First-principles data

| Crystal | Symmetry | Case | Theory | Remark | Result | expt. |
|---|---|---|---|---|---|---|
| NbW2MoSe8 | Pmm2, No. 25 | Te incorporated on the Se sublattice (next to 2 Mo and 1 W), 1 out of 16 | GFN1-xTB (tight binding) | - | electronic DOS in a window of about ±0.4 eV centered on the Fermi energy 0.312 states/eV per atom | - |
| δ′-NbN | P63/mmc | - | DFT-PBEsol | - | electronic DOS in a window of about ±0.2 eV centered on the Fermi energy 0.207 states/eV per atom; mean magnitude of the group velocity on the Fermi surface 4.554 10⁵ m/s | - |
| MgSc2Ga2 | P4/mbm, No. 127 | Cd incorporated on the Ga sublattice, with 12.5% cadmium | DFT-PBEsol | - | cell parameter a 7.196 Å; c 3.827 Å; average distance from the impurity site to the 9 nearest atoms 2.881 Å; ΔV/V (per-atom volumes) 1.816 % | - |
| ordered Ge1.5Si1.5N4 | C2, No. 5 | neutral missing Ge atom (site 1 of 2), 28-atom supercell, elemental reference states | optB88-vdW | doubtful: it includes the strain energy of another functional's geometry | defect formation enthalpy ΔH_f 7.32 eV | - |
| Ti | - | (10-10) film, thickness ≈ 10 Å, Ta substituted for the outermost Ti | DFT-PBEsol | - | average nearest-neighbor distance 2.754 Å; height difference Δz between the highest and lowest atoms 7.704 Å; distance from a substituted site to the nearest host atom in the film 2.746 Å | - |
| Na2Te | - | (110) film, about 8 Å thick, with Ag for the outermost Na | DFT-PBE | - | average nearest-neighbor distance 2.906 Å; height difference Δz between the highest and lowest atoms 5.067 Å; distance from a substituted site to the nearest host atom in the film 2.892 Å | - |
| Mg3P2 | Pn-3m | (111) surface, 10.4 Å film | revPBE+D3 | - | calculated VBM–CBM gap 1.37 eV | bulk Mg3P2 (Ia-3): band gap = 1.6 eV (approximate value) |
| YSc2InN4 | I4/mmm, No. 139 | - | RPBE | doubtful: it includes the strain energy of another functional's geometry | E_f -1.25 eV atom⁻¹ | - |
| Hf5ZrN6 | C2/m | - | rev-vdW-DF2 | - | electronic DOS in a window of about ±0.4 eV centered on the Fermi energy 0.300 states/eV per atom | - |
| (11-20)-oriented ordered Cd0.5Hg0.5Te surface | P3m1, No. 156 | 6.9 Å thick film | AM05 | - | calculated VBM–CBM gap 1.75 eV | - |
| ordered MoS0.5Se1.5 | P3m1, No. 156 | neutral S-on-Se antisite defect (site 1 of 3), 24-atom supercell, elemental reference states | rev-vdW-DF2 | - | defect formation enthalpy ΔH_f -0.56 eV | - |
| (110)-oriented NaCl-type YBi surface | - | 8.8 Å thick film | DFT (LDA) | - | workfunction 4.06 eV | - |
| (010)-oriented ordered W0.8Mo0.2 surface | Fmmm, No. 69 | 4.5 Å thick film | DFT-PBEsol | doubtful | electronic DOS in a window of about ±0.2 eV centered on the Fermi energy 1.061 states/eV per atom | - |
| L12 Ni3Mn | Pm-3m | - | DFT-PBE | - | electronic DOS in a window of about ±0.2 eV centered on the Fermi energy 1.036 states/eV per atom; DOS spin polarization near E_F 10.10 %; largest local magnetic moment (spin contribution) 3.057 Bohr magnetons | ordered moment = 3.18 μB (powder, for Mn, ordered, W = 0.905, neutron diffraction) |
| SnCdSe2 | P4/mmm | Al substituting for Cd, 1 in 8 | DFT (r2SCAN) | - | substitutional energy 0.35 eV | - |
| Co3Ni2Si10 | C2/m | neutral Si vacancy (site 3 of 5), 45-atom cell, from the pure elements | PET-MAD-S 1.6 (machine-learned potential) | - | defect formation enthalpy ΔH_f 1.21 eV | - |